First-principles data

CHOH adsorbate on Ir(111) predosed with 1.9 hfac per square nanometre (1.61 nm² cell, hfac: hexafluoroacetylacetonate) was studied in RPBE//rev-vdW-DF2 (remark: the same calculation in rev-vdW-DF2 missed its lab check on clean surfaces), where its formation energy taking CH$_{4}$(g), H$_{2}$O(g) and H$_{2}$(g) as reference states equals 2.11 eV.